DFT results

cubic Ni7O8 (#225), gap: HSE06, wavelength: 589, thickness: 500 by an independent-particle absorption spectrum (r2SCAN+U, shifted to HSE06's gap) => theoretical absorption onset offset E_onset − E_g 0.36 eV, spread in the absorption edge across light polarizations 0.00 eV, absorption coefficient at 589 nm 0.00 per μm, photovoltaic efficiency limit for an absorber thickness of 500 nm 5.3 %, n at 589 nm 2.51, Δn at 589 nm 0.001
trigonal ordered ZrI0.5Br1.5 (#156), gap: HSE06, wavelength: 589, thickness: 500 by an independent-particle absorption spectrum (r2SCAN+rVV10, shifted to HSE06's gap) => theoretical absorption onset offset E_onset − E_g 0.92 eV, n at 589 nm 4.07, Δn at 589 nm 2.234